Calculated properties

Compound; Symmetry; Case; Method; Remark; Result
(100) face of TiN with no adsorbed species; -; one impact of a neutral 15 eV Ar atom, normal impact on a slab at 0 K, aimed 0.1 Å off center in the widest gap between top atoms, with top N atoms 1.40 and 1.58 Å off the incident axis, signed depth from the topmost host atom, negative outward; r²SCAN molecular dynamics; one trajectory, not a mean; "gain in potential energy (at 1.3 fs) -0.03 eV; gain in potential energy (at 8.9 fs) -0.03 eV; gain in potential energy (at 16.6 fs) 0.23 eV; gain in potential energy (at 24.4 fs) 1.85 eV; gain in potential energy (at 33.4 fs) 6.91 eV; gain in potential energy (at 38.3 fs) 9.39 eV"
galena (lead sulfide); -; Cr atom occupying a Pb lattice site, dopant-favourable growth limit, (Δμ_Cr, Δμ_Pb) = (-0.69, 0) eV with respect to the elements; r²SCAN+rVV10 with HSE06 band edges; not checked against measurements; "formation energy with Fermi level at valence band top (charge +1) 0.48 eV; formation energy with Fermi level at valence band top (charge 0) 1.05 eV; formation energy with Fermi level in mid gap 0.88 eV"
bare (0001) β-Si₃N₄; -; "C atom (in C11H22HfN3; bonded to 2 C and Hf, and to Si of the surface) of reacted HfCp(NMe2)3 (split into C11H22HfN3 (on N and Si) and H (on N)), areal coverage of 0.67 per square nanometer"; HSE06 ΔSCF on r²SCAN+rVV10 geometries; "its lab check passed, but had no case like this; the surface is metastable, as it has a lower form; other products may be lower"; core-level C 1s binding energy (from the vacuum level of the adsorbate-free surface, calibrated to one measured line) 289.78 eV
SnSSe/ZrS₂ heterobilayer (top/bottom) in AbC/BaC stacking, upper layer Se-Sn-S bottom to top; -; stacking notation starts at the bottom, capitals mark anions, common in-plane lattice imposed on the layers; rev-vdW-DF2; not checked against measurements; "electrostatic potential step (vacuum above minus below) -306.7 mV; interlayer shear mode of rigid layers 12.8 cm-1; interlayer breathing mode of rigid layers 34.0 cm-1"
gaseous WCl5(thf); -; name: pentachloro(tetrahydrofuran)tungsten; ωB97M-V//ωB97X-D3(BJ); -; "W 5d share of the orbital emptied by vertical ionization 62 %; Cl 3p share of the orbital emptied by vertical ionization 34 %; root-mean-square radius of the orbital emptied by vertical ionization 1.8 Å"
amorphous Ga-Zn-O with Ga:Zn = 5:1; -; "Zn atom (neighbours O at 1.97, 1.98, 2.12 and 2.17 Å; H at 1.72 Å; nearest metal Ga at 2.69 Å; 1.72 Å from the defect) at an O vacancy holding one H (charge -1; as H on metal; the missing O was bonded to 2 Ga and 1 Zn; nearest metals Ga at 1.6 Å, Ga at 1.6 Å, Zn at 2.3 Å, Ga at 2.9 Å and Ga at 3.1 Å)"; HSE06 on r²SCAN geometries; "such values missed their lab check; a learned potential made the glass; metals trap two of the electrons"; "quadrupole coupling C_Q of ⁶⁷Zn 19.5 MHz; field-gradient asymmetry η 0.87"
La₂Si₂O₇ glass; -; reaction Si-O + H2S → Si-SH + H-O of one molecule with one Si-O bond, pre-reaction complex at a representative 1.66 Å Si–O bond, attacked Si coordinated by 4 O, leaving O by 2 Si at 118° to that bond; r²SCAN+rVV10; "a learned potential made the glass; other bonds change too"; "Bader charge of the attacked Si 3.22 e; Bader charge of the leaving O -1.65 e; Bader charge of the molecule's S -0.03 e; Bader charge of the transferred H 0.06 e"
a single Cu adatom on Au(111) under 1.5% of biaxial tension; -; -; transition-state theory on PBEsol with r²SCAN+rVV10's prefactor; not checked against measurements; "rate per path of hopping in the easiest direction (25 °C) 1.7e+10 s⁻¹; rate per path of hopping in the easiest direction (100 °C) 4.8e+10 s⁻¹"
amorphous SiO₂ surface carrying 4.1 × 10¹⁴ OH/cm²; -; "band of the bend of OH bonded to Si (mixed with the twist of CH2 bonded to C and N; the highest in wavenumber of 3 such; one mode per cell) at the reacting site after the step O-H* + SiMe3(NC4H8) → O-SiMe2(NC4H8)* + CH4, supercell cross-section 1.5 nm²"; r²SCAN+rVV10; "not checked against measurements; one small patch, and a learned potential made the glass; the product may have lower forms"; infrared intensity (per cell, field normal to the surface) 37 km/mol
Si3Ge (P-4m2) with Sb on 0.521% of the Si sites (1.9×10²⁰ cm⁻³); -; ordered alloy, periodic array of neutral dopants, site beside 2 Si and 2 Ge, at the undoped r2SCAN lattice, site symmetry mm2, no spin-orbit coupling; TASK on r²SCAN geometries; "the same calculation in HSE06 missed its lab check; another form is close in energy, and other methods may prefer it; the sampled k-points may miss some valleys"; "optical effective mass (undoped host with as many electrons in jellium) 0.445 m_e; unscreened plasma energy (undoped host with as many electrons in jellium) 0.764 eV"
aluminum nitride (AlN); -; C atom occupying a N lattice site paired with a Sc atom occupying an Al lattice site, charge +3, atom: Al with 4 N at 1.81 to 2.34 Å and 1 C at 2.00 Å, 2.0 Å from the defect; r²SCAN ΔSCF; such values missed their lab check, which had only other elements; final-state (screening) part of the Al 2p shift (relative to the perfect crystal) -0.13 eV
cubic copper(I) iodide (CuI); F4̄3m, #216; under uniaxial tension along [111], all other stress components relaxed; PBEsol; "the same calculation in r2SCAN missed its lab check; the functionals may not fail in the same way"; ideal tensile strength (first peak of the true stress) 8.49 GPa
rupture of the Hf–O linkage of Hf(OSiH₃)₂(OH)–OSiH₃ (a molecular model of hafnium silicate) on reaction with HF in water; -; with 3 extra explicit water molecules and 1 M etchant, route where the new group first attaches to the metal; ωB97M-V/SMD//B3LYP-D4; "this method missed its lab check; the metal has fewer neighbors than in many solids, so may react far more easily than its film; the metal may hold too few waters; ωB97M-V's barriers on metals are below measured ones; forms with a further bridge, which can be much lower, were left out"; "gas-phase electronic part of the Gibbs energy barrier at 25 °C 64.6 kJ/mol; continuum solvation part of the Gibbs energy barrier at 25 °C -8.3 kJ/mol; zero-point part of the Gibbs energy barrier at 25 °C -2.2 kJ/mol; thermal enthalpy part of the Gibbs energy barrier at 25 °C -2.5 kJ/mol; entropic (-TΔS) part of the Gibbs energy barrier at 25 °C 8.8 kJ/mol"
reaction Rh(MeCp)(chd)* + O* → Rh(cyclo[CH2CHCHCHCHCH])(MeCp)* + OH* on Rh(211) precovered with 7.9 O per nm²; -; 1.78 nm² cell, chd: 1,3-cyclohexadiene; harmonic transition-state theory on optB88-vdW//rev-vdW-DF2; "the same calculation in rev-vdW-DF2 missed its lab check on clean surfaces' barriers; the layer rearranges into a higher form than its reference, and a lower one may exist; an adsorbate's ring lies on the surface, and has nearly left its metal; may be too fast, as any rise to the separated fragments isn't counted"; "log10 of the forward rate constant in s⁻¹ (200 °C, per site at unit coverages) 3.5; log10 of the forward rate constant in s⁻¹ (300 °C, per site at unit coverages) 5.0; log10 of the forward rate constant in s⁻¹ (400 °C, per site at unit coverages) 6.1"
formation of [Pt(NO₃)(OH)₃(H₂O)₂] from [Pt(OH)₄(H₂O)₂], NO₃⁻ and H⁺ in aqueous solution with release of H₂O; -; ligand, in any protonation state: nitrate; DLPNO-CCSD(T)/CBS//B3LYP-D4 plus ωB97M-V/SMD solvation with no outer waters and a literature proton hydration energy; not checked against measurements, and ωB97M-V/SMD's mean absolute error on binding constants is 9.3 log units; log10 of the equilibrium constant at 25 °C 5.7
gaseous WCl3(OH); -; name: trichloro(hydroxo)tungsten; binary-encounter-Bethe (BEB) theory on G0W0 levels//ωB97X-D3(BJ); not checked against measurements; "peak total electron-impact ionization cross section 17.4 Å²; electron energy at the peak of the ionization cross section 72 eV"
splitting of surface-bound SiH₂I₂ into adsorbed SiH₂I and one iodine adatom on the silicon-terminated (112) face of tetragonal WSi₂ precovered with 6.4 bromine atoms per square nanometer; -; cell cross-section 1.24 nm^2; RPBE//rev-vdW-DF2; "not checked against measurements; the surface itself rearranges; the layer rearranges into a higher form than its reference, and a lower one may exist; the layer has a lower arrangement that the search missed"; reaction energy (each species adsorbed separately) 1.70 eV
inward migration of atomic nitrogen at the (100) surface of copper; -; adsorbed nitrogen at 5.1 atoms per nm² (3 per cell), only the most loosely bound atom leaving the adlayer, from its most favorable surface site to its most favorable site at most 2.15 Å below the surface; RPBE + harmonic transition-state theory on rescaled rev-vdW-DF2 geometries and vibrations; "not checked against measurements; metastable, as a structure with two adatoms bonded lies lower"; "log10 of the rate constant in s⁻¹ (200 °C) -2.7; log10 of the rate constant in s⁻¹ (300 °C) 0.0; log10 of the rate constant in s⁻¹ (400 °C) 1.9"
YAG (Y3Al5O12); Ia-3d; Au on Y's site; r²SCAN with HSE06 band edges; such peaks were too low in GaN; emission peak if radiative (electron capture at charge 0) 2.45 eV
rutile SnO2; P42/mnm; Ga on Sn's site next to Ta on Sn's site, charge +1, spin 1/2, about Cs symmetry, nucleus: Sn with 6 O at 2.03 to 2.21 Å, 2.21 Å from the atom with the most spin; DD-PBE0 on HSE06 geometries; the isotropic part lacks core polarization; "isotropic ¹¹⁹Sn hyperfine coupling a 99.3 MHz; axial ¹¹⁹Sn hyperfine coupling b (A∥ = a + 2b) 5.87 MHz"
O₂ adsorbate on the W-terminated face of bare WC(0001); -; molecular adsorbate, areal density 1.14 nm⁻²; rev-vdW-DF2; "the same calculation in r2SCAN+rVV10 missed its lab check; at best metastable, as a reacted form is lower in r2SCAN+rVV10"; adsorption energy (negative if bound) -1.26 eV
bixbyite scandium oxide; -; Mg atom occupying a Sc lattice site, Sc site type: 6 × O at mean 2.12 Å, spin polarization 1 μB at q = 0 and 0 μB at q = -1, metastable minimum used for q = -1; r²SCAN; "the same atoms are lower as another defect; such barriers missed their lab check, and real ones can be far lower"; classical capture barrier from the configuration-coordinate curves (electron capture at charge 0) 2.07 eV
tetragonal SrTiO₃(001) with TiO₂ termination, initially bare, after exchange of 0.8 O/nm², each for 2 Br; -; 1.21 nm^2 surface supercell; HSE06//r²SCAN+rVV10; -; "highest occupied level of the slab's upper half (relative to vacuum) -7.36 eV; lowest unoccupied level of the slab's upper half (relative to vacuum) -4.24 eV"
monolayer of MoS2, then modified (added F: 2.9 per nm²); -; recoil ejection of MoF3S from the surface, kick along the outward normal to the group MoF3S as a whole, which has 1 Mo-S bond to the surface and whose Mo lies 1.57 Å below the highest atom, 1.40 nm² cell at 0 K; PBEsol on r²SCAN geometries; not checked against measurements; frozen-atom removal energy (to take neutral MoF3S far away with every atom frozen) 2.28 eV
theta-Al2O3; C2/m; vacancy of Al next to interstitial H, charge 0, spin 1, on the Al site with 4 O at a mean 1.77 Å, about C1 symmetry, nucleus: Al with 4 O at 1.75 to 1.80 Å, 3.4 Å from the atom with the most spin; PBEsol on HSE06 geometries; the isotropic part lacks core polarization; "isotropic ²⁷Al hyperfine coupling a -6.76 MHz; axial ²⁷Al hyperfine coupling b (A∥ = a + 2b) -0.33 MHz"
gas-phase reaction RuCl₄ + N₂H₄ → Ru(NH₂NH)Cl₃ + HCl; -; -; ωB97M-V//ωB97X-D3(BJ); "this method missed its lab check on activation energies; the saddle lies below the separated products; a ground state's spin is unsure"; activation enthalpy at 298 K (from separated reactants, triplet path) -64.2 kJ/mol
Cl diffusion along the Σ3 (110) twist grain boundary in bcc Mo; -; -; PBEsol; the same calculation in r2SCAN missed its lab check; "migration barrier of the pair of substitutional Cl and a vacancy on Mo sites (along [1-12]) 1.73 eV; migration barrier of the pair of substitutional Cl and a vacancy on Mo sites (along [1-1-1]) 1.41 eV; migration barrier of the Cl interstitial or interstitialcy (along [1-12]) 1.28 eV; migration barrier of the Cl interstitial or interstitialcy (along [1-1-1]) 1.33 eV"
ZB ZnS(110) at a coverage of 1 H₂S per top-layer Zn (2/3 as H₂S*, 1/3 as SH* + H*); -; "loss peak (mostly the S-H stretch of hydrogen-bonded SH2 bonded to Zn; the higher in wavenumber of 2 such) in the infrared difference spectrum (after less before, reacting groups only, field normal to the surface, 20 cm-1 line width) of the step S-H* + MoO2Cl2 → S-MoO2Cl* + HCl, supercell cross-section 1.2 nm²"; r²SCAN+rVV10; "not checked against measurements; the product may have lower forms"; infrared intensity lost (per cell, as that of one line of the same height) 35 km/mol
amorphous Ga-Zn-O with Ga:Zn = 1:1; -; Zn atom (bonded to 4 O at 1.90 to 2.06 Å) (the lower in coupling of 2 such), quenched, defect-free, sample ID 3; HSE06 on r²SCAN geometries; "such values missed their lab check; a learned potential made the glass"; quadrupole coupling C_Q of ⁶⁷Zn -27.1 MHz
germanium (Ge); -; substitutional N paired with substitutional N, at the measured lattice, charge 0, D3d symmetry, local vibrational mode: the highest of 3, shared by the defect's N and N, 2-fold degenerate; HSE06; the cell may be too small; harmonic wavenumber (64-site cell, one k-point) 598 cm-1
m-HfO₂(1̄11) surface with mixed hydroxylation, 2.3 bridging and 2.3 terminal OH per nm²; -; "reaction O-H* + Ni(iPr-amd)2 → O-Ni(iPr-amd)* + HiPr-amd (first ligand exchange; iPr-amd = N,N'-diisopropylacetamidinato), periodic surface cell, 1.31 nm²"; HSE06-D3(BJ)//r²SCAN+rVV10; not checked against measurements; "reaction energy (from the separated reactants to the separated products) -1.31 eV; reaction energy (from the separated reactants to the separated products, at the best site found) -1.44 eV; reaction energy (from the separated reactants to the adsorbed products, before desorption) -1.88 eV; desorption energy of the gaseous product 0.57 eV"
aqueous cleavage of the Si-P bond of SiH2(OH)-PH2 (a cluster model of phosphorus-doped silicon) by OH⁻ with N(CH3)4⁺; -; 3 extra explicit H2O, [preassociated etchant] = 1 M, associative mechanism; ωB97M-V/SMD//B3LYP-D4; this method missed its lab check; "electronic energy of the reactant complex relative to the separated reactants -77.7 kJ/mol; electronic energy of the first transition state relative to the separated reactants (Si-O forms and H transfer) -31.9 kJ/mol; electronic energy of the first intermediate relative to the separated reactants (adduct) -71.3 kJ/mol; electronic energy of the second transition state relative to the separated reactants (Si-P breaks) -64.0 kJ/mol; electronic energy of the second intermediate relative to the separated reactants (with the bond broken and a new group on the center) -95.5 kJ/mol; electronic energy of the third transition state relative to the separated reactants (H transfer) -76.0 kJ/mol"